Computed values

MnFe11Ir4 (Pm-3m), (001)-plane biaxial strain: +1.6%, cell clamped out of plane by PBEsol => density of states within about 0.4 eV of the Fermi energy 0.955 states/eV per atom, electron spin polarization in an energy window around E_F 9.47 %, maximum local spin moment 2.679 Bohr magnetons, ΔE vs. the undeformed cell 7.999 meV per atom, average of the two in-plane principal stresses (tension taken as positive) 6.905 GPa